DFT results

crystal; symmetry; system; theory; remark; highest phonon wavenumber at q = 0 (without LO–TO splitting) [cm⁻¹]
Cl1 N1 Sr2; R3̄m; +1% equibiaxial strain in (0001); CHGNet 0.3.0+D3(BJ) (machine-learned potential); without LO-TO splitting; 298